Calculated properties

- MgY3Pd2CuAl2 in Amm2, (010) face, 18.5 Å film: r2SCAN meta-GGA E_surf 1.49 J m⁻²
- La3Bi7 in Cmmm, (010) face, 13.1 Å film: r2SCAN+SOC electron work function 3.58 eV